We ran LAK with a full core hole on r²SCAN geometries on an O atom (of a hydroxyl; neighbours Ga at 1.95 Å (which has 4 O), In at 2.31 Å (5 O), In at 2.37 Å (5 O); H at 0.983 Å; 0.98 Å from the defect) at interstitial H (charge +1; as a hydroxyl; nearest metals Ga at 2.4 Å, Ga at 2.6 Å, In at 2.7 Å, In at 2.8 Å and In at 2.8 Å) in amorphous InGaZnO4 (1 eV broadening, energy scale calibrated to ZnO's measured peak) (remark: not checked against measurements; a learned potential made the glass) and found that its X-ray absorption cross-section σ at O K-edge peak 1 of 2 is 1.32 Mb and its O K-edge absorption cross section at the 2nd of 2 peaks is 0.40 Mb.

When an O atom (neighbours Ga at 1.82 Å (which has 4 O), Zn at 1.88 Å (4 O), In at 2.21 Å (6 O)) in amorphous indium gallium zinc oxide with an atomic ratio of In:Ga:Zn = 1:1:4 (melt-quench model no. 2, without defects, 1 eV smearing, energy calibration from the experimental ZnO peak position) is calculated with LAK with a full core hole on r²SCAN geometries (remark: not checked against measurements; a learned potential made the glass), the X-ray absorption cross-section σ at O K-edge peak 1 of 2 is 1.14 Mb and the O K-edge absorption cross section at the 2nd of 2 peaks is 0.40 Mb.

We ran r²SCAN with a full core hole on an O atom (of a hydroxyl; neighbours In at 2.12 Å (which has 6 O), Zn at 2.15 Å (5 O), In at 2.34 Å (6 O); H at 1.005 Å; 1.0 Å from the defect) at interstitial H (charge +1; as a hydroxyl; nearest metals In at 2.5 Å, In at 2.7 Å, In at 2.8 Å, Zn at 2.8 Å and In at 2.9 Å) in amorphous indium gallium zinc oxide with an atomic ratio of In:Ga:Zn = 2:1:2 (1 eV broadening applied, energy calibrant: measured ZnO peak) (remark: not checked against measurements; a learned potential made the glass; includes a lasting rearrangement of the glass) and found that its X-ray absorption cross-section σ at O K-edge peak 1 of 3 is 0.63 Mb, its O K-edge absorption cross section at the 2nd of 3 peaks is 0.91 Mb and its O K-edge absorption cross section at the 3rd of 3 peaks is 1.06 Mb.

When an O atom (neighbours In at 2.10 Å (which has 6 O), In at 2.18 Å (5 O), In at 2.20 Å (6 O), In at 2.22 Å (6 O)) in amorphous In-Zn oxide (In:Zn = 1:1) (defect-free, quenched sample 1, 1 eV broadening, energy scale calibrated to ZnO's measured peak) is calculated with r²SCAN with half a core hole (remark: not checked against measurements; a learned potential made the glass), the X-ray absorption cross-section σ at O K-edge peak 1 of 2 is 0.97 Mb and the O K-edge absorption cross section at the 2nd of 2 peaks is 1.22 Mb.

We ran r²SCAN with a full core hole on an O atom (neighbours Zn at 2.01 Å (which has 4 O), Zn at 2.08 Å (5 O), Zn at 2.11 Å (4 O), In at 2.23 Å (6 O)) in amorphous indium gallium zinc oxide with an atomic ratio of In:Ga:Zn = 1:3:6 (melt-quench model no. 2, without defects, 1 eV smearing, energy calibration from the experimental ZnO peak position) (remark: not checked against measurements; a learned potential made the glass) and found that its X-ray absorption cross-section σ at O K-edge peak 1 of 2 is 1.10 Mb and its O K-edge absorption cross section at the 2nd of 2 peaks is 0.77 Mb.

When an O atom (neighbours Ga at 1.90 Å (which has 5 O), In at 2.12 Å (6 O), In at 2.22 Å (6 O), Zn at 2.27 Å (5 O)) in amorphous indium gallium zinc oxide with an atomic ratio of In:Ga:Zn = 4:1:1 (1 eV broadening applied, energies calibrated with the experimental ZnO peak, for defect-free quenched realization 4 after reorganising to a lower-energy structure) is calculated with r²SCAN with half a core hole (remark: not checked against measurements; a learned potential made the glass), the X-ray absorption cross-section σ at O K-edge peak 1 of 2 is 1.17 Mb and the O K-edge absorption cross section at the 2nd of 2 peaks is 1.18 Mb.

When an O atom (neighbours In at 2.09 Å (which has 4 O), In at 2.15 Å (5 O), In at 2.21 Å (5 O), In at 2.44 Å (6 O); 1.77 Å from the defect) at an O vacancy (charge +2; the missing O was bonded to 4 In; nearest metals In at 1.7 Å, In at 2.1 Å, In at 2.3 Å, In at 2.5 Å and Zn at 3.2 Å) in amorphous indium gallium zinc oxide with an atomic ratio of In:Ga:Zn = 5:1:6 (1 eV broadening applied, energy calibrant: measured ZnO peak) is calculated with r²SCAN with a full core hole (remark: not checked against measurements; a learned potential made the glass; includes a lasting rearrangement of the glass), the X-ray absorption cross-section σ at O K-edge peak 1 of 5 is 1.21 Mb, the O K-edge absorption cross section at the 2nd of 5 peaks is 0.53 Mb, the O K-edge absorption cross section at the 3rd of 5 peaks is 0.58 Mb, the σ_abs at the 4th of 5 O K-edge maxima is 0.53 Mb and the σ_abs at the 5th of 5 O K-edge maxima is 0.47 Mb.

When an O atom (of a hydroxyl; neighbours In at 2.18 Å (which has 6 O), In at 2.19 Å (6 O), In at 2.27 Å (5 O); H at 0.984 Å; 0.98 Å from the defect) at interstitial H (charge +1; as a hydroxyl; nearest metals In at 2.3 Å, In at 2.5 Å, In at 2.6 Å, Ga at 2.6 Å and In at 3.2 Å) in amorphous In-Ga-Zn oxide (In:Ga:Zn = 5:1:3) (1 eV broadening, energy scale calibrated to ZnO's measured peak) is calculated with LAK with a full core hole on r²SCAN geometries (remark: not checked against measurements; a learned potential made the glass), the X-ray absorption cross-section σ at O K-edge peak 1 of 2 is 1.54 Mb and the O K-edge absorption cross section at the 2nd of 2 peaks is 0.94 Mb.